Within DD-PBE0 on HSE06 geometries, the Vac$_{As}$–Vac$_{Ga}$ pair in zinc-blende GaAs [F$\bar{4}$3m] (charge +1, spin 1/2, about Cs symmetry, nucleus: As with 3 Ga at 2.45 Å, with the most spin) (remark: sensitive to the k-mesh) is found to have a ∫(ρ↑ − ρ↓) dV over the atom's Voronoi cell of 0.374 electrons.
The Sb$_{Si}$–C$_{i}$ pair in diamond cubic Si (charge 0, spin 1/2, about Cs symmetry, nucleus: Si with 4 Si at 2.33 to 2.36 Å, 3.71 Å from the atom with the most spin, mean of 2 alike) was studied in PBEsol on HSE06 geometries, where its ∫(ρ↑ − ρ↓) dV over the atom's Voronoi cell equals 0.027 electrons.
Within DFT-HSE06, the N$_{i}$ defect in β-Si$_{3}$N$_{4}$ [P6$_{3}$/m] (charge -2, spin 1/2, about C1 symmetry, nucleus: Si with 5 N at 1.75 to 1.89 Å, 1.83 Å from the atom with the most spin) (remark: this charge is never the stable one) is found to have a ∫(ρ↑ − ρ↓) dV over the atom's Voronoi cell of 0.005 electrons, a l = 0 projected spin population in the atom's PAW sphere of -0.001 electrons and an atomic d spin population ρ$_{d}$ (PAW sphere) of 0.005 electrons.
The O$_{i}$ defect in A-type La$_{2}$O$_{3}$ (charge -1, spin 1/2, about C2h symmetry, nucleus: La with 8 O at 2.35 to 2.85 Å, 2.65 Å from the atom with the most spin, mean of 4 alike) was studied in r2SCAN on HSE06 geometries (remark: this charge is never the stable one), where its ∫(ρ↑ − ρ↓) dV over the atom's Voronoi cell equals -0.005 electrons.
The C$_{N}$ defect in sinoite (Si$_{2}$N$_{2}$O) (charge 0, spin 1/2, about C1 symmetry, nucleus: Si with 1 O at 1.62 Å, 2 N at 1.72 to 1.73 Å and 1 C at 1.81 Å, 1.81 Å from the atom with the most spin) was studied in PBEsol on HSE06 geometries, where its ∫(ρ↑ − ρ↓) dV over the atom's Voronoi cell equals 0.015 electrons.
N on O's site next to P on Si's site in α-quartz SiO2 [P3221] (charge -1, spin 1/2, about C1 symmetry, nucleus: Si with 4 O at 1.61 to 1.62 Å, 3.03 Å from the atom with the most spin) was studied in PBEsol on HSE06 geometries (remark: this charge is never the stable one), where its ∫(ρ↑ − ρ↓) dV over the atom's Voronoi cell equals 0.007 electrons.
Within PBEsol on HSE06 geometries, N on C's site next to a vacancy of Si in 4H-SiC [P63mc] (4H polytype, charge 0, spin 3/2, on the hexagonal site of C and the quasi-cubic site of Si, about Cs symmetry, nucleus: Si with 4 C at 1.84 to 1.89 Å, 1.84 Å from the atom with the most spin, mean of 2 alike) (remark: a state with opposed spins is lower; not HSE06's ground state) is found to have a ∫(ρ↑ − ρ↓) dV over the atom's Voronoi cell of 0.014 electrons.
B on Al's site next to a vacancy of Al in wurtzite AlN [P63mc] (charge 0, spin 3/2, about C1 symmetry, nucleus: Al with 4 N at 1.86 to 1.91 Å, 5.28 Å from the atom with the most spin) was studied in DFT-HSE06, where its ∫(ρ↑ − ρ↓) dV over the atom's Voronoi cell equals -0.002 electrons, its l = 0 projected spin population in the atom's PAW sphere equals -0.003 electrons, its site-projected net spin of p character (PAW sphere) equals -0.004 electrons and its atomic d spin population ρ$_{d}$ (PAW sphere) equals 0.004 electrons.
Within DFT-HSE06, the Si$_{Ga}$–F$_{i}$ pair in monoclinic InGaZnO$_{4}$ [P2/m] (Ga and Zn ordered in rows, charge +1, spin 1/2, about C1 symmetry, nucleus: Si with 4 O at 1.64 to 1.68 Å, part of the defect, 4.23 Å from the atom with the most spin) (remark: a lower, rearranged state exists) is found to have a ∫(ρ↑ − ρ↓) dV over the atom's Voronoi cell of 0.000 electrons.
Ti on Hf's site in HfZrO4 [Pc] (polar orthorhombic phase, Hf and Zr in alternate (001) planes, charge +2, spin 1, about C1 symmetry, nucleus: Hf with 7 O at 2.11 to 2.22 Å, 3.28 Å from the atom with the most spin) was studied in DD-PBE0 on HSE06 geometries (remark: a lower, rearranged state exists), where its ∫(ρ↑ − ρ↓) dV over the atom's Voronoi cell equals -0.008 electrons.
Within DD-PBE0 on HSE06 geometries, the Fe$_{Ga}$–Vac$_{N}$ pair in wurtzite GaN (charge +2, spin 2, about Cs symmetry, nucleus: Ga with 4 N at 1.94 to 1.96 Å, 3.2 Å from the atom with the most spin, mean of 2 alike) is found to have a ∫(ρ↑ − ρ↓) dV over the atom's Voronoi cell of 0.011 electrons.
The Cl$_{O}$–Vac$_{Al}$ pair in α-Al$_{2}$O$_{3}$ (charge +1, spin 1/2, about C1 symmetry, nucleus: Al with 6 O at 1.80 to 1.98 Å, 1.92 Å from the atom with the most spin) was studied in DD-PBE0 on HSE06 geometries (remark: the ground state is unsure), where its ∫(ρ↑ − ρ↓) dV over the atom's Voronoi cell equals -0.004 electrons.
Sn on Hf's site next to interstitial H in monoclinic HfO2 [P21/c] (charge 0, spin 1/2, about C1 symmetry, nucleus: Sn with 6 O at 2.05 to 2.34 Å, part of the defect and with the most spin) was studied in DD-PBE0 on HSE06 geometries (remark: this charge is never the stable one), where its ∫(ρ↑ − ρ↓) dV over the atom's Voronoi cell equals 0.410 electrons.
The Si$_{Hf}$ defect in tetragonal HfSiO$_{4}$ [I4$_{1}$/amd] (charge +2, spin 1, about C1 symmetry, nucleus: Si with 4 O at 1.60 to 1.72 Å, 1.72 Å from the atom with the most spin) was studied in DFT-HSE06 (remark: a lower, rearranged state exists), where its ∫(ρ↑ − ρ↓) dV over the atom's Voronoi cell equals -0.008 electrons, its l = 0 projected spin population in the atom's PAW sphere equals -0.004 electrons and its site-projected net spin of p character (PAW sphere) equals -0.009 electrons.
Within PBEsol on HSE06 geometries, the Vac$_{O}$–Vac$_{O}$ pair in monoclinic ZrO$_{2}$ (charge -1, spin 1/2, on the O site with 4 Zr at a mean 2.21 Å and the O site with 4 Zr at a mean 2.21 Å, about Ci symmetry, nucleus: Zr with 5 O at 2.06 to 2.26 Å, with the most spin, mean of 2 alike) is found to have a ∫(ρ↑ − ρ↓) dV over the atom's Voronoi cell of 0.246 electrons.
The Al$_{Ti}$ defect in rutile (TiO$_{2}$) (charge +1, spin 1, about Cs symmetry, nucleus: Al with 6 O at 1.87 to 1.95 Å, part of the defect, 1.95 Å from the atom with the most spin) was studied in DD-PBE0 on HSE06 geometries, where its ∫(ρ↑ − ρ↓) dV over the atom's Voronoi cell equals -0.012 electrons.
The Fe$_{In}$ defect in bixbyite In$_{2}$O$_{3}$ (charge 0, spin 5/2, on the In site with 6 O at a mean 2.19 Å, about C2 symmetry, nucleus: In with 6 O at 2.12 to 2.24 Å, 3.35 Å from the atom with the most spin, mean of 2 alike) was studied in PBEsol on HSE06 geometries, where its ∫(ρ↑ − ρ↓) dV over the atom's Voronoi cell equals 0.003 electrons.